r2SCAN+D3(BJ)-ATM gives neutral antisite Pd on the Cu sublattice (next to 1 As, 5 Cu and 8 Pd) in Pd₄Cu₃As (I4/mmm, No. 139) (32-atom cell) a density of states within about 0.4 eV of the Fermi level of 0.394 states/eV per atom.
PBEsol+D3(BJ) gives inverse spinel magnesium indium oxide (Imma, No. 74) a calculated widest gap near the Fermi level of 1.393 eV and a calculated gap between filled and empty levels of 1.393 eV.
rMS-RPBEl predicts that neutral antisite Ti on the Si sublattice in TiRuSi (Pnma, No. 62) (24-atom cell) (remark: doubtful: the average over energy may be far from the value at the Fermi level itself, and can even change the other way) has a density of states within about 0.4 eV of the Fermi level of 0.566 states/eV per atom.
DFT-PBEsol predicts that MgNiN (P4/mmm, No. 123) has a lattice constant a of 3.108 Å, a lattice constant c of 3.540 Å, a density of 4.710 g/cm³, a mean distance to the nearest neighbour of 1.913 Å and a shortest distance between two atoms of 1.770 Å.
rVV10 gives a neutral S-on-Se antisite in Hf3S4Se2 (P31m) (27-atom cell, from the pure elements) a formation energy of -0.63 eV.
DFT (r2SCAN) gives a neutral As vacancy in Pd5AuAs (P4/mmm) (28-atom cell) a mean outward shift of the defect site's first shell of neighbours of -0.068 Å and a largest shift of a host atom of 0.073 Å.
rVV10 gives NbMo₂S₂Se₄ (Cm, No. 8) a formation energy of -0.78 eV per atom.
mBEEF gives Cd substituting for Sb in Sn4SbAs2 (I-42m) (1 in 5) a density of states within about 0.4 eV of the Fermi level of 0.288 states/eV per atom.
DFT (r2SCAN) gives a neutral La vacancy in La3CrAlS7 (P63) (24-atom cell) a net spin moment of the cell of 5 μB and a largest spin moment on one atom of 2.797 μB.
hybrid DFT (HSE06) gives Nb₂Mo₃ (R-3m, No. 166) a density of states within about 0.2 eV of the Fermi level of 0.429 states/eV per atom.
DFT-PBEsol predicts that substitutional vanadium on the Mn site in TaMnCo₂ (Fm-3m, No. 225) (1 in 8) has a substitution energy of 0.31 eV.
DFT (r2SCAN) predicts that neutral antisite Sc on the Y sublattice in YScGe₂ (Pmc2₁, No. 26) (32-atom cell) has a density of states within about 0.4 eV of the Fermi level of 0.462 states/eV per atom.
MACE-MPA-0 (machine-learned potential) predicts that a neutral Si-on-Mo antisite (15-fold site) in Mo9NiSi6 (C2) (32-atom cell, from the pure elements) has a formation energy of 1.18 eV.
hybrid DFT (HSE06) predicts that the (010) surface of Cd2ZnTe3 (Cc) (20.2 Å film) has an electron affinity of 3.77 eV.
PET-MAD-S 1.6 (machine-learned potential) gives RbYTl₂I₆ (R3, No. 146) a bulk modulus of 11 GPa.
optB86b-vdW gives Ti₂TaFe (P4/mmm, No. 123) a density of states within about 0.2 eV of the Fermi level of 0.855 states/eV per atom and a mean Fermi velocity of 3.295 10⁵ m/s.